First-principles data

We ran r²SCAN+D3(BJ) on C$_{10}$H$_{4}$N$_{2}$S$_{2}$ (P$\bar{1}$) (under 4 GPa pressure) and found that its hole eff. mass (directional harmonic avg.) is 1.178 mₑ.
When TiSiC2 (P-4m2) is calculated with PBEsol, the hole eff. mass (directional harmonic avg.) is 1.182 mₑ.
We ran AM05 on MgAg$_{2}$ZrSe$_{4}$ (I$\bar{4}$) (biaxially strained by +2.4% in the (001) plane) and found that its hole eff. mass (directional harmonic avg.) is 1.057 mₑ.
We ran LMBJ on hexachlorobenzene (C$_{6}$Cl$_{6}$) (remark: doubtful) and found that its hole eff. mass (directional harmonic avg.) is 2.748 mₑ.